tetragonal Ta2V2WMn (space group #99) / PET-OMat-S (machine-learned potential) (remark: without LO-TO splitting) / highest-frequency Γ mode without LO–TO splitting: 304 cm⁻¹